First-principles data

Task: estimate the PBEsol result for a single Pd atom adsorbed on W(211).
Answer: d(ad–W), shortest, most stable site 2.57 Å, height h at the preferred adsorption site, above the top atom of the clean surface 1.25 Å, net Bader charge at the lowest-energy adsorption site -0.56 e and magnitude of the adatom's Hirshfeld magnetic moment (spin only) at the lowest-energy site 0.00 μ_B